When the ($\mathrm{Al_{Si}}$ + $\mathrm{Hf_{Si}}$) complex in alpha-quartz silica is calculated with PBE0, the acceptor ionization energy (0/-1) is 2.01 eV.

We ran HSE06 on the (101) surface of BaTm2S4 in Pnma (ending in S over S, Tm, S and S, from the bulk band edges) (remark: 4f levels left out) and found that its electron affinity is 4.2 eV.

When $\mathrm{N_{S}}$ in lapieite (CuNiSbS$_{3}$) (site 4a at 0.21 0.13 0.91, in the growth that favours it most) is calculated with r2SCAN with HSE06 band edges, the formation energy with the Fermi level at midgap is 2.69 eV.

We ran HSE06 on the ($\mathrm{Be_{In}}$ + $\mathrm{Cd_{In}}$) complex in cubic indium phosphide in #216 and found that its pairing energy for $\mathrm{Be_{In}}^{-1}$ + $\mathrm{Cd_{In}}^{-1}$ → ($\mathrm{Be_{In}}$-$\mathrm{Cd_{In}}$)$^{-2}$ (positive = bound) is -0.27 eV.

We ran r²SCAN on the (132) surface of Cu2PtO5 in C2/c (ending in half a plane of Cu2PtO5 over Cu2PtO5 and Cu2PtO5) and found that its vacuum work function is 6.5 eV.

When the BaCaCr$_{2}$O$_{8}$(10$\bar{1}$0) surface in #164 (terminated by O (out of CrO$_{2}$) over CrO (out of CrO$_{2}$) and 2 O, from the bulk band edges) is calculated with r²SCAN, the electron affinity is 5.7 eV.

When $\mathrm{O_{N}}$ in barium azide in #11 (site 2e at 0.78 0.25 0.58) is calculated with r2SCAN with HSE06 band edges (remark: further charges may be stable), the number of unpaired electrons (q = +1) is 0.00, the number of unpaired electrons (q = 0) is 1 and the number of unpaired electrons (q = -1) is 0.00.

We ran r2SCAN+rVV10 on monoclinic copper(II) tetrafluoroborate(010) surface in C2/m (terminated by 2 F over CuB2F4, from the bulk band edges) and found that its electron affinity is 7.1 eV.